Task: estimate the r2SCAN result for Nb2TiMg (P21/m, no. 11).
Answer: mass per unit volume 5.69 g/cc, energy relative to the most stable decomposition products 25 meV/atom, cohesion energy 4.79 eV per atom and total density of states (TDOS) at EF 1.01 per eV per atom

Task: estimate the r2SCAN result for Ni18AlO38 (R-3).
Answer: enthalpy of formation -1.0 eV per atom

Q: What does r2SCAN give for the (100) surface of SrCa3Pb2Sn2Po6Te2 (Fmmm)?
A: The surface formation energy is 0.3 J m⁻².

Task: estimate the HSE06 result for FeCsO2 (Cc, no. 9).
Answer: computed smallest direct band-gap energy Eg,dir 4.86 eV, mass per unit volume 4.94 g/cc and energy relative to the most stable decomposition products -117 meV/atom

Q: What does r2SCAN give for Ca7B2 (C2/m)?
A: The volume is 32 Å³ per atom.

Q: What does r²SCAN+rVV10 give for PdTe4 (P2/m, no. 10)?
A: The volume is 28 Å³ per atom.

Q: What does r2SCAN give for lithium orthoplumbate (Cmcm, no. 63)?
A: The net magnetic moment μ is 0.0 μB/atom.

Task: estimate the derived from VASP (r²SCAN) and from the RPA on formation and cohesion (on r²SCAN's orbitals) result for Cu2IBr (P3m1, no. 156).
Answer: shift in formation energy E_f on going from DFT to RPA -0.09 eV per atom

Q: What does r2SCAN give for a (110)-oriented surface of thorium monocarbide (C2/m, no. 12)?
A: The work function is 2.3 eV.

Q: What does r²SCAN+rVV10 give for V2AsSe (P-6m2, no. 187)?
A: The volume is 17 Å³ per atom.

Task: estimate the r2SCAN result for Sr2IrSiSe6 (P-1).
Answer: net magnetic moment μ 0.0 μB/atom

Q: What does r²SCAN+rVV10 give for SbSiSe4 (P-1, no. 2)?
A: The enthalpy of formation is -0.3 eV per atom.

Task: estimate the r²SCAN+DMFT at 600 K with a fixed double counting result for ScRh3 (Pm-3m).
Answer: magnetic-ion contribution to the states at the poorer edge of the DMFT gap (0 if there is no gap or a wide band sets it) 0.00 %

Task: estimate the HSE06 with spin-orbit coupling result for Hg4Po3Te (P-43m).
Answer: HSE06 separation of the Weyl nodes closest to the Fermi level 0.00 Å⁻¹ and log₁₀(ne/cm⁻³) at room temperature from HSE06 19.1

Q: What does r2SCAN give for TcTi2O6 (C2/m, no. 12)?
A: The mass per unit volume is 4.57 g/cc, the energy relative to the most stable decomposition products is 59 meV/atom and the cohesion energy is 6.34 eV per atom.

Task: estimate the HSE06 result for HfNiNd2As2F4 (P3m1, no. 156).
Answer: enthalpy of formation -2.8 eV per atom